DFT results

tetragonal MgMnGe (space group P4/nmm)
functional: DFT (r2SCAN)
mean Mg on-site force constant: 58 N/m
mean Mn on-site force constant: 121 N/m
mean Ge on-site force constant: 120 N/m

Zr2S (space group Pnnm)
functional: DFT (r2SCAN)
mean Zr on-site force constant: 163 N/m
mean S on-site force constant: 148 N/m

PrY3S6 (space group P21/m)
functional: DFT (r2SCAN)
mean Pr on-site force constant: 116 N/m
mean Y on-site force constant: 135 N/m
mean S on-site force constant: 107 N/m

orthorhombic Na3BeAlSi2O8 (space group P21212)
functional: DFT (r2SCAN)
mean Na on-site force constant: 64 N/m
mean Be on-site force constant: 250 N/m
mean Al on-site force constant: 475 N/m
mean Si on-site force constant: 762 N/m
mean O on-site force constant: 326 N/m

rhombohedral K2BaCr2O8 (space group R-3m)
functional: DFT (r2SCAN)
mean K on-site force constant: 39 N/m
mean Ba on-site force constant: 82 N/m
mean Cr on-site force constant: 1024 N/m
mean O on-site force constant: 262 N/m

trigonal BiMgIrO6 (space group P-31c)
functional: DFT (r2SCAN)
mean Bi on-site force constant: 304 N/m
mean Mg on-site force constant: 90 N/m
mean Ir on-site force constant: 764 N/m
mean O on-site force constant: 200 N/m

monoclinic SbS2 (space group C2/m)
functional: r2SCAN+rVV10
mean Sb on-site force constant: 115 N/m
mean S on-site force constant: 119 N/m

orthorhombic ordered Mg0.5Hg0.5Te (space group Pmn21)
functional: r2SCAN+rVV10
mean Mg on-site force constant: 80 N/m
mean Hg on-site force constant: 63 N/m
mean Te on-site force constant: 98 N/m

FrCaH3 (space group Pm-3m)
functional: DFT (r2SCAN)
mean Fr on-site force constant: 36 N/m
mean Ca on-site force constant: 81 N/m
mean H on-site force constant: 34 N/m

Heusler YPd2Pb
functional: DFT (r2SCAN)
mean Y on-site force constant: 105 N/m
mean Pd on-site force constant: 36 N/m
mean Pb on-site force constant: 92 N/m

monoclinic Se2S (space group C2)
functional: r2SCAN+rVV10
mean Se on-site force constant: 115 N/m
mean S on-site force constant: 120 N/m

monoclinic CuPtTeO6 (space group C2/c)
functional: DFT (r2SCAN)
mean Cu on-site force constant: 124 N/m
mean Pt on-site force constant: 740 N/m
mean Te on-site force constant: 642 N/m
mean O on-site force constant: 246 N/m